Computed values

BaInSn [P-6m2, No. 187] / r²SCAN / interband ε2 (0.5 eV) 0.55 / interband ε2 (0.75 eV) 14 / interband ε2 (1 eV) 17 / interband ε2 (1.25 eV) 12 / interband ε2 (1.5 eV) 13 / interband ε2 (2 eV) 19